Computed values

- Hf2Ni on diamond(001): r2SCAN with HSE06 band edges (remark: this method failed its lab check) barrier height ΦBn 4.24 eV, barrier height ΦBp 1.06 eV
- P63/mmc Cr2AlC(0001) on P4/mmm K2PdCl4(001): r2SCAN+rVV10 with HSE06 band edges (remark: this method failed a lab check: a barrier's change between two metals on one substrate) barrier height ΦBn 2.01 eV, barrier height ΦBp 1.04 eV
- Sb in contact with AlGaSb2(110): r2SCAN with HSE06 band edges (remark: this method failed a lab check: a barrier's change between two contacts on one III–V crystal; this method failed a lab check: a barrier's change between two nitrides or other such compounds on Si or Ge) barrier height ΦBn 0.48 eV, barrier height ΦBp 0.37 eV
- Nb3Ir in contact with 6H-SiC(000-1): r2SCAN with HSE06 band edges (remark: this method failed its lab check) barrier height ΦBn 1.14 eV, barrier height ΦBp 1.77 eV